DFT results

Task: estimate the PBEsol, quasi-harmonic to first order result for Li₅CuS₃ (P3m1).
Answer: α_L (directional mean, 300 K, PBEsol) 24.7 10⁻⁶/K and thermodynamic Gruneisen parameter γ_th from PBEsol at T = 300 K 1.50